First-principles data

| compound | symmetry | theory | result |
|---|---|---|---|
| CaCrLi$_3$N$_3$ | #148 | DFT (r2SCAN) | m$_e$* (DOS) 7.5 m0; effective density of states in the conduction band at 300 K 5.1e+20 cm^-3; energy of the next same-spin conduction band above the lowest conduction band 0.08 eV; valence-band hole effective mass 11 m0; hole density-of-states effective mass 20 m0; effective valence band density of states (300 K) 2.3e+21 cm^-3 |
| C$_4$MoTi$_3$ | #166 | DFT (r2SCAN) | maximum ρλ over the transport axes 18.7 ×10⁻¹⁶ Ω m² |